DFT results

Q: What does DFT-HSE06 give for an interfacial As dangling bond backed by three Ga, with F added, in HfO2/GaAs(110) (1.1 Å deep in GaAs from interface 2, the bottom (110) face of GaAs in contact with HfO2) (remark: one site in one model; the site was built around H, so may be tight; a lower structure may be missing; the passivant doesn't stay bonded at the defect; the defect moves or rebonds away from this site; its depth differs with its charge; not checked against measurements)?
A: The defect passivation energy with a reservoir of F2 molecules and a mid-gap Fermi level in GaAs (negative for an exothermic reaction) is -4.20 eV and the energy of passivation by HF with release of 1/2 H2 (exothermic if negative), Fermi level at mid-gap of GaAs is -1.30 eV.

Q: What does DFT-HSE06 give for a Ga dangling bond with N_3 back-bonding and an added F, near the Si3N4/Al0.25Ga0.75N interface on the polar faces (Al0.25Ga0.75N side of interface 1 with Si3N4 (Al0.25Ga0.75N(0001), metal polarity), distance 0.6 Å) (remark: one site in one model; the site was built around H, so may be tight; a lower structure may be missing; the passivant also bonds to other atoms; not checked against measurements)?
A: The defect passivation energy with a reservoir of F2 molecules and a mid-gap Fermi level in Al0.25Ga0.75N (negative for an exothermic reaction) is -4.33 eV and the energy of passivation by HF with release of 1/2 H2 (exothermic if negative), Fermi level at mid-gap of Al0.25Ga0.75N is -1.43 eV.

Task: estimate the HISS result for an O vacancy with added 2 F near the interface of SiO2 on the polar faces of 4H-SiC (5.0 Å into a-SiO2 from interface 1 (a-SiO2 on Si-face (0001) 4H-SiC)) (remark: one site in one model; not checked against measurements).
Answer: ΔE_pass (molecular F2 reference, EF at 4H-SiC midgap, negative if exothermic) -10.50 eV and passivation reaction energy (negative if exothermic) from 2 HF, releasing H2 (Fermi level at mid-gap of 4H-SiC) -4.42 eV